Calculated properties

O₃ adsorbed on the clean m-ZrO₂(001) surface, coverage 0.93 per nm², intact; r2SCAN+rVV10 (remark: the surface is metastable, as it has a lower form; at best metastable, as a reacted form is lower in r2SCAN+rVV10; a bond of the surface opens); adsorption energy (negative if bound): -1.78 eV
BF₃-adsorbed hydroxylated m-HfO₂ (001) surface, 7.6 bridging OH groups/nm², coverage 0.95 per nm², intact; rev-vdW-DF2//r2SCAN+rVV10 (remark: not checked against measurements); adsorption energy (negative if bound): -1.59 eV
SiH2(NHtBu)2 adsorbed on Si0.5Ge0.5(100), with OH on each dimer's Si and H on its Ge, on alternate sides of the row, coverage 0.41 per nm², intact; rev-vdW-DF2//r2SCAN+rVV10 (remark: not checked against measurements; one random arrangement of the alloy); adsorption energy (negative if bound): -0.99 eV
SiMe3(NMe2) adsorbed on hydroxylated α-Al2O3(0001), with 5.1 terminal OH and 5.1 bridging OH per nm², coverage 0.73 per nm², intact; RPBE-D3//r2SCAN+rVV10 (remark: not checked against measurements; a bond of the surface opens); adsorption energy (negative if bound): -0.68 eV
MoI₄(ads) on Si-terminated t-MoSi₂(112) (Mo precoverage = 19.4 nm⁻²), 1.24 nm² cell; r2SCAN+rVV10//rev-vdW-DF2 (remark: the same calculation in rev-vdW-DF2 missed its lab check on clean surfaces; the surface itself rearranges; the layer rearranges into a lower form than its reference; an adsorbed state may be short-lived; it may split as it lands); adsorption energy E_ads (negative = bound): -8.98 eV
PF₃ adsorbed on Si-terminated PtSi(011) (axes b < a < c) precovered with 10.1 Si per nm², 1.58 nm² cell; rev-vdW-DF2 (remark: this method missed its lab check on clean surfaces); adsorption energy E_ads (negative = bound): -0.30 eV
Sn(NMe2)4 adsorbed on GaN(0001), with NH2 on three in four of the top Ga atoms and NH3 on the rest, coverage 0.95 per nm², intact; ωB97M-V//r2SCAN+rVV10 (remark: not checked against measurements; the slab has an unscreened polarization field); adsorption energy (negative if bound): -0.79 eV
SiCl₂ on the fully Si–H terminated Si(111) surface, coverage 0.87 per nm², intact; HSE06-D3//r2SCAN+rVV10 (remark: not checked against measurements); adsorption energy (negative if bound): -0.56 eV
CH₃ on Al/Co-terminated CoAl(110) with 17.6 preadsorbed Co atoms per nm², 0.91 nm² cell; optB88-vdW//rev-vdW-DF2 (remark: the same calculation in rev-vdW-DF2 missed its lab check on clean surfaces); adsorption energy E_ads (negative = bound): -2.33 eV; adsorption energy difference from the bare surface (positive if weaker): -0.15 eV
Ru(dmpd)2 adsorbed on Ru(10-15) precovered with 5.9 CO per nm², 1.69 nm² cell, dmpd: 2,4-dimethylpentadienyl; optB88-vdW//rev-vdW-DF2 (remark: the same calculation in rev-vdW-DF2 missed its lab check on clean surfaces); adsorption energy E_ads (negative = bound): -3.34 eV
CHCCHCCO/Rh(100); optB88-vdW//rev-vdW-DF2 (remark: the same calculation in rev-vdW-DF2 missed its lab check); adsorption energy E_ads (negative = bound): -5.60 eV; ΔE_form with CH₄, H₂O and H₂ gases as the energy reference: 5.27 eV
2-propanol adsorbed on bare Cu(100), coverage 0.99 per nm², intact; r2SCAN+rVV10 (remark: this method missed its lab check); adsorption energy (negative if bound): -0.80 eV
SiH₃N(CH₃)₂ adsorbed on Si-terminated TaSi₂(10-12) precovered with 6.5 I per nm², 1.53 nm² cell; r2SCAN+rVV10//rev-vdW-DF2 (remark: the same calculation in rev-vdW-DF2 missed its lab check on clean surfaces; the surface itself rearranges; an adsorbed state may be short-lived; it may split as it lands; the search may have missed a lower arrangement of the layer); adsorption energy E_ads (negative = bound): -0.47 eV
adsorbed WF₆ on bare Au(111), coverage 0.86 per nm², intact; r2SCAN+rVV10 (remark: this method missed its lab check; the real surface's reconstruction is left out); adsorption energy (negative if bound): -0.41 eV
CoCp2 adsorbed on bare InP(110), coverage 0.68 per nm², intact; HSE06-D3//r2SCAN+rVV10 (remark: the same calculation in r2SCAN+rVV10 missed its lab check); adsorption energy (negative if bound): -1.09 eV
SiBr₃N(CH₃)₂/ZrSi₂(021) (c < a < b setting, Si-terminated); optB88-vdW//rev-vdW-DF2 (remark: the same calculation in rev-vdW-DF2 missed its lab check); adsorption energy E_ads (negative = bound): -0.91 eV; formation energy w.r.t. CH₄(g), NH₃(g), SiH₄(g), HBr(g) and H₂(g): -1.99 eV
RuCp2 adsorbed on bare tetragonal SrTiO3(001), TiO2-ended, coverage 0.83 per nm², intact; ωB97M-V//r2SCAN+rVV10 (remark: not checked against measurements; the real surface's reconstruction is left out); adsorption energy (negative if bound): -1.02 eV
3DMAS on a bare Pd(111) slab, coverage 0.95 per nm², intact; r2SCAN+rVV10 (remark: this method missed its lab check; partly dissociated, with a bond stretched by over 18%; at best metastable, as a reacted form is lower in r2SCAN+rVV10); adsorption energy (negative if bound): -1.92 eV
Ru(EtCp)2 on bare Mo(110), coverage 0.89 per nm², intact; rev-vdW-DF2 (remark: the same calculation in r2SCAN+rVV10 missed its lab check; partly dissociated, with a bond stretched by over 18%); adsorption energy (negative if bound): -3.58 eV
MeOH adsorbed on fluorinated hexagonal La2O3(0001), with 15.0 F per nm², coverage 0.83 per nm², intact; rev-vdW-DF2//r2SCAN+rVV10 (remark: not checked against measurements; one of several forms of this termination; the surface is metastable, as it has a lower form; a bond of the surface opens); adsorption energy (negative if bound): -0.77 eV
Al(CH3)2Cl adsorbed on Al/Sc-terminated Al3Sc(111) precovered with 5.2 I per nm², 1.16 nm² cell; optB88-vdW//rev-vdW-DF2 (remark: the same calculation in rev-vdW-DF2 missed its lab check on clean surfaces; the layer rearranges into a higher form than its reference, and a lower one may exist); adsorption energy E_ads (negative = bound): -1.02 eV
MeOH adsorbed on amorphous Ta2O5 with 4.7 OH per nm², coverage 0.79 per nm², intact; rev-vdW-DF2//r2SCAN+rVV10 (remark: not checked against measurements; one small patch, and a learned potential made the glass; the surface is metastable, as it has a lower form); adsorption energy (negative if bound): -0.91 eV
MoCl₅ adsorbate on a clean bixbyite In₂O₃(111) slab, coverage 0.56 per nm², intact; RPBE-D3//r2SCAN+rVV10 (remark: not checked against measurements; partly dissociated, with a bond stretched by over 18%; at best metastable, as a reacted form is lower in r2SCAN+rVV10; a bond of the surface opens); adsorption energy (negative if bound): -2.54 eV
atomic Cl adsorbed on Ru/Si-terminated CsCl-type RuSi(110) precovered with 3.1 PF3 per nm², 0.97 nm² cell; rev-vdW-DF2 (remark: this method missed its lab check on clean surfaces); adsorption energy E_ads (negative = bound): -2.99 eV; adsorption energy difference from the bare surface (positive if weaker): 0.05 eV